Calculated properties

m-O₂Zr, Pd_Zr center, charge +1, spin 1/2, about C1 symmetry, nucleus: Zr with 7 O at 2.03 to 2.39 Å, 2.39 Å from the atom with the most spin | r²SCAN on HSE06 geometries (remark: not checked against measurements; a lower, rearranged state exists) | quadrupole coupling eQVzz/h of ⁹¹Zr -41.6 MHz
ordered Hf₀.₅Zr₀.₅O₂ [Pc], Ga_Hf-Ti_Hf, polar orthorhombic phase, Hf and Zr in alternate (001) planes, charge 0, spin 1/2, about C1 symmetry, nucleus: Zr with 7 O at 2.03 to 2.25 Å, 2.18 Å from the atom with the most spin | HSE (remark: not checked against measurements; a lower, rearranged state exists) | quadrupole coupling eQVzz/h of ⁹¹Zr -24.7 MHz | field-gradient asymmetry η 0.70